* Ga$_{2}$AlNP$_{2}$ (space group No. 119): r2SCAN calculated band-gap energy 1.05 eV